First-principles data

Compound & System & Functional & Remark & Result \\
\hline
Si(111) terminated with one H per outermost Si atom & etch step Cl(g) → Cl (on the site's own Si), with the surface's Si-Si (the named bond) parted (the first reaction of Cl• near the Si-Si back bond of (*Si)2SiCl2; once the site has reacted with 1 HCl), 1.15 nm² cell & HSE06-D3(BJ)//r2SCAN+rVV10 & this method missed its lab check on barriers; a barrierless path may exist; a structure isn't fully relaxed; another bond may react more easily; its electronic state is in doubt; semilocal DFT tends to lower or remove radicals' barriers; the etchant has already bound at the start; the path was followed in a higher electronic state; the saddle may be that of another motion & activation barrier (from the start of the path) 0.47 eV \\
methyl-terminated amorphous SiO$_2$ with residual OH (2.8 Si-CH$_3$ and 1.4 OH per nm²), a model of SiOCH & reaction O-H* + RuCpEt(CO)2 → O-Ru(C5H5)(CO)2* + C2H6 (RuCpEt(CO)2 = dicarbonyl(cyclopentadienyl)(ethyl)ruthenium), 1.45 nm² cell & rev-vdW-DF2//r2SCAN+rVV10 & r2SCAN+rVV10 missed its lab check on barriers; a lower path may exist; one patch of a glass that a learned potential made; the slab may have a lower form & activation barrier (from the adsorbed state) 1.54 eV; transition-state energy (relative to the separated reactants) 0.84 eV \\